Calculated properties

Crystal  Symmetry  System  Theory  Remark  Surface energy σ [J/m2]
TlFeF6  R-3  (11-26) surface  r²SCAN+U  -  0.58
AlSiCN  #25  (100) surface plane  r²SCAN+rVV10  -  2.63
Ag2F5  #2  (10-2) surface plane  DFT-r2SCAN  -  0.29
YCo3GeB  #191  (10-10) surface plane  DFT-r2SCAN  -  2.25
stannite CuZn2GaSe4  -  (102) surface plane  DFT-r2SCAN  -  0.45
B2 FeRh  -  (210) surface plane  DFT-r2SCAN  -  2.37
Ni3O4  Cmmm  (010) surface  r²SCAN+U  may be polar  1.37
Al11O15N  #1  (110) surface plane  DFT-r2SCAN  may be polar  1.86